Relaxed structures from a DFT study of these cases:
- N on O's site with added H near the interface of amorphous HfO2 on amorphous In3GaZn2O8
- N on O's site near the interface of amorphous HfO2 on amorphous In3GaZn2O8

They can include metastable forms and reference structures, such as a clean host or a free molecule. Learned potentials proposed many of the starting structures, and made any amorphous part.

A periodic cell (Ga10HHf40In30NO159Zn20, charge +5, net moment 1 μB), relaxed in r2SCAN:
261
Lattice="11 0 0 0 11 0 0 0 26.6804" pbc="T T T"
O 5.189 3.334 0.047
In 1.648 9.263 0.291
O 4.265 5.82 0.377
O 5.009 10.964 0.539
Ga 0.743 4.122 0.708
O 3.395 8.293 0.773
In 9.567 1.835 0.932
O 10.38 5.448 0.891
Zn 4.894 1.775 1.121
O 0.227 7.799 1.177
O 6.951 5.432 1.413
O 7.37 9.649 1.5
Zn 6.855 7.503 1.585
In 9.572 9.371 1.826
O 0.474 2.668 1.878
O 0.642 10.203 1.919
In 1.753 0.97 1.998
Zn 5.666 4.101 1.987
O 1.834 5.044 2.013
In 4.749 9.518 2.018
Zn 7.146 0.449 2.205
In 3.564 6.545 2.159
O 9.174 0.399 2.446
In 8.758 5.24 2.365
Ga 0.61 6.442 2.425
O 8.694 7.437 2.357
O 3.438 2.126 2.505
O 6.28 2.247 2.498
O 9 3.183 2.764
O 5.279 7.643 2.87
O 3.044 10.438 3.008
Zn 2.93 3.824 3.256
O 1.986 7.32 3.33
O 4.548 4.963 3.376
O 5.708 10.699 3.598
O 10.478 5.707 3.695
In 1.475 9.251 3.731
Zn 4.178 0.87 3.868
Zn 7.535 2.461 3.925
In 10.854 3.497 3.884
O 10.276 9.155 4.017
O 0.59 1.337 4.076
O 7.808 5.533 4.355
In 9.887 0.189 4.452
In 9.09 7.402 4.531
In 5.745 6.402 4.617
O 7.938 0.676 4.893
O 1.829 3.691 4.918
O 7.138 7.946 5.169
In 6.584 9.868 5.288
O 3.458 1.231 5.647
O 3.825 6.739 5.643
O 6.962 3.049 5.742
O 9.705 3.521 5.676
O 1.878 9.234 5.795
In 1.467 1.618 5.904
Ga 8.015 4.573 5.921
In 2.664 5.118 6.239
Ga 3.333 8.319 6.436
O 10.763 0.17 6.463
O 6.157 5.383 6.51
O 9.912 7.779 6.459
O 4.73 9.593 6.508
Zn 0.194 9.191 6.761
In 7.725 1.401 6.856
Ga 4.308 0.322 6.957
Zn 5.439 3.517 7.013
O 7.506 10.337 7.141
O 0.997 5.442 7.371
O 5.622 1.461 7.476
In 10.566 3.946 7.565
O 8.744 5.153 7.6
O 0.933 2.364 7.784
O 3.647 4.011 7.774
Ga 9.274 6.925 7.896
Zn 6.228 6.43 8.026
O 2.928 7.736 8.168
O 9.005 2.138 8.302
O 3.19 0.006 8.483
In 10.611 0.632 8.532
O 7.695 7.497 8.719
O 0.525 9.642 8.727
Zn 1.519 6.45 8.901
O 6.332 3.677 8.965
In 7.348 9.603 8.999
Zn 2.322 2.852 9.109
N 2.397 0.812 9.322
O 10.546 7.011 9.281
Zn 5.789 1.757 9.419
In 2.458 9.246 9.446
In 8.248 3.708 9.625
O 9.235 10.105 9.741
O 10.296 4.293 9.765
In 4.499 4.512 9.765
O 5.407 6.403 9.813
O 4.148 2.456 10.033
O 6.834 0.397 10.165
O 2.74 5.736 10.285
Ga 10.547 8.813 10.259
O 2.396 0.257 10.512
O 10.711 1.182 10.527
Ga 9.961 5.966 10.806
O 6.433 8.925 10.777
O 1.356 8.132 10.866
In 7.14 7.036 11.005
O 1.809 3.049 11.095
O 3.954 9.29 11.119
In 8.774 0.628 11.217
O 8.18 5.276 11.162
In 3.934 7.197 11.26
O 9.247 7.722 11.32
O 8.564 2.701 11.522
In 10.742 3.057 11.569
Ga 6.031 10.454 11.728
H 3.385 9.731 11.763
Zn 0.854 0.412 12.037
In 3.701 2.064 12.025
O 4.162 4.214 12.096
In 2.112 4.86 12.168
O 10.974 5.266 12.189
O 10.793 9.759 12.187
O 5.532 1.145 12.436
O 5.559 6.794 12.56
O 7.778 10.581 12.746
Zn 8.095 4.044 12.889
In 1.212 8.286 12.952
O 2.741 6.714 13.11
In 9.124 8.832 13.149
O 10.727 1.585 13.164
O 2.49 0.861 13.294
Ga 5.121 5.161 13.336
O 5.25 9.935 13.581
O 6.448 4.03 13.803
O 1.296 3.89 13.912
O 10.621 7.425 13.918
Zn 5.913 8.144 14.033
O 7.738 7.697 14.053
Hf 6.338 0.558 14.353
O 9.239 4.446 14.38
Hf 10.953 5.5 14.423
Zn 3.419 10.39 14.366
Hf 1.202 2.009 14.735
O 2.278 8.78 14.663
Zn 9.857 0.737 14.832
O 4.365 5.339 15.017
O 5.069 1.956 15.129
O 8.125 0.358 15.303
O 0.562 10.944 15.325
Hf 3.17 7.031 15.419
Zn 8.281 6.733 15.595
O 10.523 2.435 15.709
O 4.91 8.063 15.658
Hf 5.805 3.891 15.816
O 1.487 5.929 15.791
O 2.47 2.393 16.229
O 9.963 5.901 16.242
O 5.88 10.816 16.211
O 7.463 2.709 16.281
O 3.122 10.74 16.254
O 6.987 5.41 16.383
Hf 9.212 3.828 16.478
Hf 1.373 9.726 16.725
Hf 4.325 1.203 16.942
O 7.639 7.947 17.043
Hf 7.793 0.876 17.323
O 2.513 7.87 17.252
O 10.807 8.277 17.349
Hf 5.82 8.954 17.253
O 4.679 3.411 17.383
O 0.128 4.129 17.594
O 9.504 10.682 17.621
Hf 0.63 6.393 17.667
Hf 2.003 3.326 17.933
O 9.22 2.09 18.197
O 8.599 4.63 18.227
O 5.974 1.291 18.347
Hf 9.057 8.803 18.337
Hf 7.069 6.03 18.373
O 5.301 7.404 18.422
O 4.495 9.953 18.519
O 7.244 10.039 18.52
O 1.306 10.679 18.468
O 3.354 1.894 18.703
O 2.183 5.202 18.692
O 0.88 2.138 19.113
Hf 10.484 0.57 19.233
O 5.975 4.842 19.383
Hf 3.618 8.176 19.432
Hf 5.244 3.02 19.492
Hf 10.041 3.684 19.456
O 10.672 5.885 19.493
O 8.345 7.194 19.489
O 1.502 7.734 19.727
O 10.024 9.498 19.977
Hf 2.508 0.686 20.136
Hf 5.914 10.74 20.068
O 6.832 2.448 20.527
Hf 1.526 5.787 20.638
O 9.816 1.942 20.679
O 3.622 6.587 20.672
O 4.519 1.051 20.756
O 8.717 4.511 20.754
O 2.716 9.719 20.752
O 5.079 9.058 20.907
O 0.629 0.19 21.005
O 0.487 3.992 21.023
O 4.277 3.693 21.173
Hf 9.284 6.36 21.164
Hf 0.701 9.077 21.201
O 7.348 10.682 21.399
O 2.289 1.93 21.746
O 0.108 6.983 21.869
Hf 7.478 3.496 22.019
Hf 0.3 2.138 22.087
O 8.005 7.622 22.093
Hf 4.388 5.49 22.245
O 6.395 5.207 22.4
O 2.252 5.607 22.53
Hf 3.912 9.136 22.617
Hf 4.141 2.163 22.699
Hf 8.199 9.529 22.676
O 1.969 8.557 22.822
O 10.216 9.398 22.801
O 4.165 0.038 23.142
O 8.823 5.388 23.109
O 6.186 2.352 23.273
O 8.916 2.595 23.257
O 4.825 7.371 23.28
O 0.602 0.665 23.74
O 4.051 4.057 23.677
O 0.443 3.243 23.808
Hf 7.202 6.614 23.795
Hf 1.38 6.856 23.799
O 7.235 8.664 24.272
O 8.61 10.9 24.277
Hf 9.716 4.162 24.497
O 3.227 1.855 24.623
Hf 7.524 1.673 24.673
Hf 10.501 10.256 24.696
O 10.929 5.895 24.845
O 3.71 9.181 24.87
O 6.101 0.197 24.958
O 5.725 5.805 25.035
O 2.803 6.286 25.052
Hf 4.089 0.098 25.279
Hf 1.167 1.901 25.284
O 0.565 8.48 25.251
O 7.997 3.508 25.451
O 8.374 6.327 25.535
Hf 3.825 4.366 25.646
Hf 4.469 7.4 25.644
Hf 7.251 9.867 26.093
O 10.813 0.575 26.208
O 10.548 3.14 26.176
Hf 10.086 7.095 26.23
O 2.111 3.56 26.283
Zn 6.899 4.843 26.266
O 9.25 9.089 26.27
O 2.343 0.317 26.533
O 7.882 0.956 26.65
O 6.024 8.273 26.608

A periodic cell (Ga10HHf40In30NO159Zn20, charge +6), relaxed in r2SCAN:
261
Lattice="11 0 0 0 11 0 0 0 26.6804" pbc="T T T"
O 5.202 3.343 0.032
In 1.635 9.257 0.289
O 4.253 5.811 0.38
O 4.998 10.974 0.541
Ga 0.742 4.114 0.711
O 3.381 8.286 0.774
In 9.569 1.824 0.923
O 10.375 5.441 0.898
Zn 4.864 1.792 1.082
O 0.212 7.795 1.183
O 6.927 5.423 1.41
O 7.369 9.628 1.491
Zn 6.838 7.491 1.585
In 9.556 9.358 1.824
O 0.456 2.663 1.888
O 0.624 10.205 1.917
In 1.744 0.968 1.971
Zn 5.636 4.105 1.998
O 1.817 5.04 2.029
In 4.731 9.512 2.004
Zn 7.126 0.458 2.127
In 3.542 6.542 2.155
O 9.151 0.393 2.442
In 8.736 5.221 2.35
Ga 0.589 6.436 2.43
O 8.678 7.418 2.365
O 3.401 2.165 2.462
O 6.213 2.235 2.522
O 8.969 3.167 2.768
O 5.261 7.641 2.885
O 3.034 10.457 2.993
Zn 2.894 3.83 3.29
O 1.966 7.32 3.342
O 4.516 4.966 3.397
O 5.705 10.688 3.571
O 10.457 5.686 3.701
In 1.465 9.26 3.715
Zn 4.212 0.92 3.773
Zn 7.506 2.427 3.917
In 10.828 3.481 3.881
O 10.258 9.143 4.021
O 0.553 1.348 4.095
O 7.758 5.504 4.337
In 9.856 0.178 4.441
In 9.089 7.368 4.519
In 5.713 6.395 4.621
O 7.906 0.659 4.897
O 1.798 3.711 4.98
O 7.147 7.901 5.208
In 6.602 9.825 5.226
O 3.446 1.294 5.548
O 9.648 3.513 5.661
O 3.778 6.74 5.695
O 6.905 3.014 5.757
O 1.85 9.287 5.79
In 1.436 1.563 5.918
Ga 7.943 4.554 5.9
In 2.67 5.109 6.285
O 9.977 7.674 6.44
Ga 3.285 8.344 6.444
O 4.717 9.576 6.422
O 10.671 0.135 6.471
O 6.099 5.353 6.52
Zn 0.151 9.189 6.742
Ga 4.342 0.319 6.757
In 7.651 1.361 6.859
Zn 5.417 3.502 7.057
O 7.426 10.31 7.138
O 5.535 1.447 7.518
In 10.413 3.854 7.565
O 8.659 5.138 7.583
O 1.155 5.107 7.731
O 0.834 2.241 7.804
O 3.677 4.016 7.875
Ga 9.218 6.909 7.872
Zn 6.22 6.378 8.051
O 3.059 0.061 8.216
O 2.863 7.855 8.193
O 8.908 2.123 8.319
In 10.466 0.584 8.559
O 7.672 7.5 8.709
O 0.456 9.66 8.741
Zn 1.953 3.513 8.84
N 2.743 1.036 9.046
Zn 1.516 6.578 9.013
In 7.235 9.559 8.999
O 6.216 3.554 9.078
O 10.483 6.972 9.248
Zn 5.628 1.69 9.46
In 2.386 9.358 9.522
In 8.149 3.675 9.689
O 10.189 4.244 9.73
O 9.125 10.078 9.763
In 4.482 4.48 9.917
O 5.514 6.309 9.854
O 2.23 0.59 10.054
O 6.621 0.266 10.154
O 2.887 5.866 10.317
Ga 10.503 8.802 10.258
O 10.659 1.083 10.583
O 4.193 2.375 10.598
H 3.195 2.452 10.611
O 1.296 8.014 10.749
O 1.772 3.288 10.751
Ga 9.954 5.934 10.787
O 6.265 8.835 10.781
In 7.206 7.048 11.063
O 3.766 9.517 11.139
In 8.593 0.576 11.235
O 8.184 5.254 11.191
In 4.112 7.425 11.157
O 9.27 7.715 11.342
O 8.532 2.65 11.536
In 10.764 3.012 11.468
Ga 5.521 10.342 11.609
In 2.115 4.937 12.098
Zn 0.855 0.418 12.17
O 4.127 4.285 12.239
O 10.972 5.216 12.151
O 10.948 9.719 12.158
O 5.86 1.054 12.446
O 5.612 6.874 12.568
In 4.293 2.285 12.877
Zn 8.098 4.025 12.909
In 1.368 8.267 12.864
O 8.015 10.508 12.905
O 2.859 6.747 13.094
O 10.801 1.685 13.173
In 9.274 8.81 13.209
O 2.602 0.994 13.291
Ga 5.098 5.333 13.392
O 5.253 9.892 13.545
O 6.352 4.012 13.688
O 1.39 3.933 13.867
O 10.76 7.398 13.867
O 7.822 7.665 14.038
Zn 6.011 8.156 14.065
Hf 6.539 0.37 14.309
Zn 3.42 10.387 14.328
O 9.24 4.467 14.371
Hf 10.998 5.481 14.409
Hf 1.266 2.066 14.723
O 2.285 8.794 14.674
Zn 9.909 0.794 14.829
O 5.09 1.898 14.927
O 4.42 5.372 15.092
O 0.622 10.995 15.289
O 8.247 0.256 15.389
Hf 3.19 7.062 15.439
Zn 8.347 6.733 15.594
O 4.949 8.087 15.648
O 10.584 2.492 15.699
Hf 5.899 3.882 15.764
O 1.526 5.923 15.794
O 2.548 2.446 16.206
O 7.508 2.652 16.195
O 10.012 5.892 16.231
O 3.153 10.762 16.232
O 5.934 10.828 16.194
O 7.071 5.37 16.345
Hf 9.231 3.835 16.477
Hf 1.399 9.746 16.697
Hf 4.38 1.204 16.907
O 7.665 7.922 17.04
Hf 7.837 0.852 17.342
O 4.822 3.321 17.304
O 2.546 7.89 17.257
O 10.835 8.275 17.328
Hf 5.848 8.95 17.258
O 0.136 4.128 17.606
Hf 0.659 6.394 17.666
O 9.547 10.666 17.655
Hf 1.995 3.316 17.927
O 9.248 2.09 18.183
O 8.61 4.619 18.224
O 6.008 1.258 18.349
Hf 9.089 8.784 18.34
Hf 7.088 6.026 18.358
O 5.324 7.394 18.408
O 4.52 9.945 18.507
O 7.278 10.016 18.517
O 1.339 10.677 18.452
O 3.391 1.895 18.665
O 2.212 5.179 18.685
O 0.906 2.121 19.113
Hf 10.515 0.553 19.246
O 5.973 4.832 19.336
Hf 3.633 8.167 19.424
Hf 5.281 2.998 19.476
Hf 10.052 3.676 19.461
O 10.687 5.881 19.486
O 8.352 7.177 19.488
O 1.519 7.717 19.712
O 10.051 9.469 19.982
Hf 2.541 0.677 20.111
Hf 5.937 10.723 20.066
O 6.86 2.448 20.519
Hf 1.542 5.776 20.632
O 4.541 1.039 20.74
O 9.84 1.93 20.679
O 3.636 6.575 20.659
O 2.736 9.706 20.738
O 8.728 4.504 20.751
O 5.098 9.045 20.899
O 0.661 0.174 20.999
O 0.504 3.982 21.014
O 4.311 3.679 21.16
Hf 9.296 6.352 21.165
Hf 0.724 9.063 21.198
O 7.373 10.675 21.393
O 2.313 1.922 21.725
O 0.123 6.972 21.867
Hf 7.491 3.491 22.024
Hf 0.329 2.126 22.082
O 8.018 7.611 22.095
Hf 4.398 5.477 22.233
O 6.405 5.2 22.395
O 2.265 5.598 22.523
Hf 3.927 9.124 22.61
Hf 4.155 2.155 22.69
Hf 8.21 9.518 22.675
O 1.985 8.545 22.817
O 10.227 9.392 22.799
O 4.176 0.029 23.133
O 8.828 5.371 23.107
O 6.197 2.341 23.27
O 8.918 2.583 23.263
O 4.834 7.358 23.275
O 0.614 0.656 23.735
O 4.056 4.046 23.667
O 0.451 3.233 23.802
Hf 7.204 6.602 23.794
Hf 1.383 6.845 23.791
O 7.237 8.651 24.269
O 8.613 10.888 24.284
Hf 9.72 4.15 24.497
O 3.234 1.848 24.62
Hf 7.526 1.663 24.673
Hf 10.51 10.248 24.69
O 10.934 5.883 24.843
O 3.716 9.17 24.863
O 6.104 0.183 24.96
O 5.724 5.796 25.035
O 2.805 6.27 25.046
O 0.569 8.47 25.247
Hf 4.092 0.086 25.269
Hf 1.173 1.895 25.278
O 8.007 3.491 25.461
O 8.376 6.314 25.534
Hf 3.819 4.36 25.635
Hf 4.467 7.387 25.637
Hf 7.256 9.843 26.08
O 10.812 0.571 26.204
O 10.557 3.134 26.176
Hf 10.086 7.083 26.224
O 2.116 3.546 26.295
Zn 6.885 4.816 26.265
O 9.254 9.077 26.266
O 2.338 0.305 26.524
O 6.011 8.269 26.609
O 7.868 0.946 26.666

A periodic cell (Ga10HHf40In30NO159Zn20, charge +4), relaxed in r2SCAN:
261
Lattice="11 0 0 0 11 0 0 0 26.6804" pbc="T T T"
O 5.19 3.328 0.041
In 1.625 9.253 0.299
O 4.254 5.807 0.364
O 4.99 10.946 0.54
Ga 0.721 4.109 0.708
O 3.379 8.285 0.763
O 10.35 5.436 0.891
In 9.552 1.818 0.952
Zn 4.893 1.765 1.097
O 0.194 7.791 1.179
O 6.93 5.418 1.411
O 7.372 9.634 1.483
Zn 6.83 7.498 1.597
In 9.557 9.356 1.842
O 0.451 2.662 1.89
O 0.632 10.189 1.933
In 1.731 0.961 2.025
Zn 5.664 4.083 2.017
O 1.81 5.047 1.993
In 4.707 9.513 2.03
In 3.545 6.53 2.141
Zn 7.135 0.418 2.227
In 8.73 5.235 2.383
Ga 0.584 6.435 2.43
O 8.659 7.43 2.383
O 9.154 0.387 2.479
O 3.419 2.134 2.457
O 6.239 2.22 2.541
O 8.966 3.171 2.774
O 5.248 7.638 2.873
O 3.027 10.447 3.039
Zn 2.906 3.82 3.244
O 1.974 7.314 3.311
O 4.522 4.962 3.376
O 5.715 10.671 3.586
O 10.447 5.709 3.7
Zn 4.229 0.912 3.821
In 1.463 9.234 3.76
In 10.821 3.488 3.91
Zn 7.526 2.421 3.964
O 10.253 9.135 4.013
O 0.553 1.33 4.092
O 7.73 5.539 4.344
In 9.87 0.157 4.503
In 5.685 6.405 4.644
In 9.048 7.401 4.562
O 1.813 3.711 4.887
O 7.925 0.65 4.953
O 7.089 7.936 5.206
In 6.523 9.861 5.333
O 3.513 1.334 5.566
O 9.614 3.605 5.648
O 3.788 6.722 5.715
O 6.91 3.006 5.775
O 1.843 9.157 5.812
In 1.5 1.564 5.897
Ga 7.925 4.569 5.907
In 2.624 5.079 6.265
O 10.779 0.138 6.497
O 6.089 5.33 6.532
O 9.889 7.82 6.481
Ga 3.319 8.319 6.512
O 4.645 9.654 6.474
In 7.672 1.364 6.929
Zn 0.214 9.191 6.855
Ga 4.215 0.378 6.954
Zn 5.384 3.489 7.064
O 7.357 10.323 7.207
O 0.989 5.498 7.403
O 5.529 1.481 7.548
In 10.442 4.062 7.54
O 0.796 2.537 7.559
O 8.635 5.261 7.575
O 3.592 3.967 7.881
Ga 9.287 6.988 7.942
O 2.707 0.219 8.083
Zn 6.367 6.319 8.072
O 8.947 2.192 8.309
O 2.99 7.869 8.295
In 10.719 0.704 8.553
O 7.709 7.53 8.793
O 0.549 9.56 8.824
Zn 1.587 6.562 8.881
Zn 2.09 3.036 8.97
N 1.99 1.042 9.105
O 6.216 3.607 9.105
In 7.277 9.575 9.092
O 10.631 7.055 9.306
Zn 5.72 1.698 9.465
In 2.57 9.565 9.472
O 9.197 10.177 9.643
In 8.176 3.664 9.712
O 10.175 4.342 9.723
O 5.548 6.291 9.835
In 4.423 4.427 9.9
O 6.799 0.355 10.153
Ga 10.428 8.89 10.204
O 2.818 5.776 10.259
O 4.572 9.514 10.346
O 2.382 0.49 10.375
O 10.578 1.23 10.533
H 3.453 1.597 10.459
O 4.219 2.24 10.528
Ga 9.955 5.956 10.788
In 4.055 7.473 10.767
O 1.68 3.279 10.851
O 2.165 8.279 11.11
In 8.672 0.618 11.222
O 8.152 5.288 11.202
In 7.142 7.051 11.181
O 9.325 7.69 11.295
O 7.018 9.066 11.265
O 8.558 2.715 11.601
In 10.737 3.068 11.585
Ga 5.718 10.382 11.566
Zn 0.94 0.423 11.823
O 10.963 9.657 11.935
In 2.09 4.897 12.097
O 4.139 4.25 12.18
O 10.949 5.287 12.182
O 5.956 1.091 12.452
O 5.284 6.965 12.487
In 4.26 2.221 12.784
Zn 8.152 4.13 12.924
In 1.304 8.33 12.973
O 10.892 1.502 13.094
In 9.157 8.811 13.083
O 8.312 10.756 13.088
Ga 5.08 5.346 13.322
O 2.681 0.964 13.372
O 2.23 6.462 13.531
O 5.277 9.951 13.512
O 6.404 4.14 13.677
O 1.279 3.836 13.865
O 7.704 7.564 13.876
O 10.635 7.545 13.971
Zn 5.913 8.168 14.001
Hf 6.548 0.43 14.347
O 9.339 4.533 14.361
Hf 0.127 5.592 14.411
Zn 3.461 10.391 14.38
Zn 9.828 0.635 14.652
Hf 1.199 1.979 14.693
O 2.341 8.792 14.719
O 5.121 1.954 14.905
O 4.408 5.362 15.032
O 0.55 10.893 15.29
O 8.201 0.214 15.503
Zn 8.359 6.747 15.498
Hf 3.136 6.978 15.451
O 10.476 2.37 15.643
O 4.908 8.059 15.625
Hf 5.904 3.903 15.726
O 1.552 5.788 15.975
O 2.505 2.425 16.185
O 7.516 2.674 16.18
O 10.038 5.933 16.231
O 5.833 10.823 16.166
O 7.07 5.401 16.304
O 3.111 10.785 16.279
Hf 9.278 3.843 16.401
Hf 1.383 9.733 16.697
Hf 4.349 1.253 16.86
O 7.663 7.934 16.985
Hf 5.822 8.935 17.215
O 4.803 3.358 17.274
O 2.512 7.858 17.292
Hf 7.835 0.878 17.376
O 10.818 8.282 17.359
O 0.091 4.072 17.595
Hf 0.631 6.412 17.711
O 9.532 10.664 17.697
Hf 1.959 3.309 17.898
O 9.23 2.065 18.244
O 8.6 4.593 18.18
O 5.967 1.265 18.327
Hf 7.098 6.004 18.312
Hf 9.057 8.788 18.325
O 5.311 7.375 18.376
O 4.506 9.895 18.515
O 7.243 10.014 18.495
O 1.317 10.666 18.471
O 3.374 1.911 18.653
O 2.179 5.133 18.736
O 0.894 2.112 19.126
Hf 10.501 0.539 19.266
O 5.972 4.826 19.307
Hf 3.614 8.136 19.394
Hf 5.258 3.003 19.451
Hf 10.018 3.654 19.451
O 10.662 5.842 19.503
O 8.341 7.163 19.462
O 1.487 7.681 19.72
O 10.025 9.441 20
Hf 5.904 10.697 20.04
Hf 2.522 0.669 20.09
O 6.835 2.443 20.504
Hf 1.52 5.742 20.648
O 4.519 1.021 20.725
O 9.823 1.915 20.707
O 8.69 4.499 20.732
O 3.622 6.561 20.665
O 2.721 9.685 20.722
O 5.09 9.024 20.902
O 0.654 0.158 21.015
O 0.466 3.967 21.041
O 4.307 3.671 21.158
Hf 9.277 6.34 21.152
Hf 0.708 9.046 21.192
O 7.352 10.656 21.369
O 2.303 1.914 21.718
O 0.101 6.954 21.877
Hf 7.472 3.476 22.012
Hf 0.319 2.117 22.087
O 8.003 7.606 22.079
Hf 4.387 5.466 22.234
O 6.394 5.191 22.389
O 2.254 5.58 22.535
Hf 3.915 9.114 22.593
Hf 4.141 2.139 22.68
Hf 8.201 9.514 22.658
O 1.973 8.53 22.812
O 10.217 9.38 22.805
O 4.164 0.017 23.128
O 8.819 5.366 23.098
O 6.183 2.326 23.26
O 8.901 2.58 23.262
O 4.826 7.349 23.271
O 0.603 0.643 23.749
O 4.049 4.03 23.668
O 0.435 3.217 23.813
Hf 7.195 6.6 23.784
Hf 1.371 6.838 23.793
O 7.23 8.651 24.255
O 8.6 10.887 24.27
Hf 9.707 4.143 24.494
O 3.219 1.833 24.614
Hf 7.516 1.66 24.674
Hf 10.491 10.237 24.696
O 10.924 5.874 24.845
O 3.71 9.161 24.853
O 6.09 0.186 24.963
O 5.719 5.787 25.024
O 2.798 6.266 25.043
O 0.56 8.461 25.249
Hf 4.077 0.075 25.27
Hf 1.159 1.878 25.295
O 7.986 3.497 25.449
O 8.364 6.315 25.521
Hf 3.813 4.347 25.638
Hf 4.464 7.383 25.631
Hf 7.245 9.848 26.086
O 10.798 0.555 26.216
O 10.534 3.12 26.18
Hf 10.072 7.078 26.224
O 2.099 3.544 26.284
Zn 6.879 4.824 26.268
O 9.242 9.072 26.261
O 2.33 0.296 26.526
O 6.019 8.253 26.598
O 7.874 0.946 26.651
